DFT-r2SCAN predicts that a substitutional Au impurity at the Fe site (12-fold site) in ε-Al8Fe5 (site fraction 1/10) has a substitution energy of 0.81 eV.
AM05 gives Rh substituting for Mg in wurtzite MgSe in P63mc (1 in 24) (remark: doubtful: it includes the strain energy of another functional's geometry) a substitution energy of 4.21 eV.